Computed values

According to HSE06 ΔSCF on r2SCAN+rVV10 geometries, an N atom (in C4H13N2Si; bonded to 2 C and Si, and to Hf of the surface) of the adsorbed product of the step O-H* + SiH(NMe2)3 → O-SiH(NMe2)2* + HNMe2 on hydroxylated monoclinic HfO2(-111), with 2.3 terminal OH, 2.3 bridging OH and 2.3 H2O per nm² (coverage 0.76 per nm²) (remark: its lab check passed, but had no case like this; the product may have lower forms) has an EB(N 1s) (adsorbate-free surface E_vac = 0, calibrated to one experimental line) of 403.74 eV. At the HSE06 ΔSCF on r2SCAN+rVV10 geometries level, a surface N atom (bonded to 2 Si, and to Al of the adsorbate; 0.2 Å below the adsorbate-free surface's top heavy atom; N-Si 1.68 to 1.70 Å, N-adsorbate Al 1.98 Å) beside the adsorbed product of the step AlMe2(OiPr) → AlMe(OiPr)* + Me* on bare β-Si3N4(0001) (coverage 0.67 per nm²) (remark: its lab check passed, but had no case like this; the surface is metastable, as it has a lower form; the product may have lower forms) shows an EB(N 1s) (adsorbate-free surface E_vac = 0, calibrated to one experimental line) of 401.94 eV and a nitrogen 1s core-electron binding energy shift (ΔCEBE) from the same level in the substrate of -0.72 eV. At the r2SCAN ΔSCF on r2SCAN+rVV10 geometries level, a surface N atom (bonded to 5 Ti, and to Si of the adsorbate; 0.3 Å above the adsorbate-free surface's top heavy atom) beside intact adsorbed Si(nPr)(OMe)3 on clean TiN(100) surface (coverage 0.56 per nm²) (remark: its lab check passed, but had no case like this) shows a N 1s core-level binding energy (CLBE, Fermi-level reference, aligned to one measured peak) of 397.26 eV, a nitrogen 1s core-electron binding energy shift (ΔCEBE) from the same level in the substrate of 0.04 eV, an initial-state part of BE(N 1s) − BE(substrate N 1s) of -0.24 eV and a core-hole screening contribution to the N 1s BE shift relative to the substrate signal of 0.28 eV. According to HSE06 ΔSCF on r2SCAN+rVV10 geometries, an N atom (in C6H16NSi; bonded to 2 C and Si, and to Al of the surface) of reacted SiH3(NiPr2) (split into C6H16NSi (on Al and N) and H (on Al)) on clean AlN(10-10) surface (coverage 1.08 per nm²) (remark: its lab check passed, but had no case like this; other products may be lower) has an EB(N 1s) (adsorbate-free surface E_vac = 0, calibrated to one experimental line) of 404.66 eV and a nitrogen 1s core-electron binding energy shift (ΔCEBE) from the same level in the substrate of 3.54 eV. According to PBEsol ΔSCF on r2SCAN+rVV10 geometries, an N atom (in C8H24N4Ta; bonded to 2 C and Ta; N-C 1.45 to 1.46 Å, N-Ta 2.04 Å) of the adsorbed product of the step Ta(NMe2)5 → Ta(NMe2)4* + NMe2* on bare Ge(100), with buckled dimers (p(2×2)) (coverage 0.78 per nm²) (remark: its lab check passed, but had no case like this; the product may have lower forms) has an EB(N 1s) (adsorbate-free surface E_vac = 0, calibrated to one experimental line) of 403.38 eV.